compound, space group, functional, result
Zn12Au6Rh, "R-3m, rhombohedral", r²SCAN, mean Bader charge (Rh) -0.45 e; mean Bader charge (Au) -0.62 e; mean Bader charge (Zn) 0.35 e
Co2HgCl6, "C2/c, monoclinic", r²SCAN+U+rVV10, mean Bader charge (Hg) 0.94 e; mean Bader charge (Co) 1.23 e; mean Bader charge (Cl) -0.57 e
CuCeNaTe3, "Cmcm, orthorhombic", r²SCAN+rVV10, mean Bader charge (Na) 0.87 e; mean Bader charge (Ce) 1.66 e; mean Bader charge (Cu) 0.14 e; mean Bader charge (Te) -0.89 e
Cr4Nb2Ge3C3, "C2/c, monoclinic", r²SCAN, mean Bader charge (Nb) 1.49 e; mean Bader charge (Cr) 1.03 e; mean Bader charge (Ge) -0.70 e; mean Bader charge (C) -1.66 e
Mg2SeS, R-3m, r²SCAN, mean Bader charge (Mg) 1.70 e; mean Bader charge (Se) -1.68 e; mean Bader charge (S) -1.72 e
MnBPO6H2, "P3221, trigonal", r²SCAN+U, mean Bader charge (Mn) 1.62 e; mean Bader charge (H) 0.63 e; mean Bader charge (B) 2.45 e; mean Bader charge (P) 3.89 e; mean Bader charge (O) -1.54 e
ZrSc2S3, "P63/mmc, hexagonal", r²SCAN, mean Bader charge (Sc) 1.61 e; mean Bader charge (Zr) 1.53 e; mean Bader charge (S) -1.58 e
PtTl3Rb3O8, "R-3m, rhombohedral", r²SCAN, mean Bader charge (Rb) 0.85 e; mean Bader charge (Tl) 1.48 e; mean Bader charge (Pt) 1.60 e; mean Bader charge (O) -1.07 e